DFT results

crystal, system, functional, remark, ⁹¹Zr quadrupole coupling constant C_Q [MHz], asymmetry parameter η
m-ZrO2, "H interstitial paired with Sc at the Zr position (H_i–Sc_Zr), charge -1, spin 1/2, about C1 symmetry, nucleus: Zr with 7 O at 2.04 to 2.29 Å, 3.39 Å from the atom with the most spin", hybrid DFT (HSE06), not checked against measurements; this charge is never the stable one, -21.1, 0.35